First-principles data

When N1 V3 Zn2(110) [P4₁32] is calculated with r2SCAN meta-GGA, the surface energy is 2.6 J/m².
When orthorhombic perovskite sodium magnesium hydride(010) is calculated with r2SCAN meta-GGA, the surface energy is 0.5 J/m².